Simulation summary

## CoGa2Al6 (No. 71), (001) facet, 6.2 Å film
hybrid DFT (HSE06) results
calculated band gap: 0.0 eV